Q: What does GGA-PBEsol give for K2AgAuO4 (space group P-1) (remark: doubtful: the cell and its end members may not have kept one structure)?
A: The ΔE_mix vs. P21/c KAgO2 and P21/c KAuO2 is -2.892 meV atom⁻¹.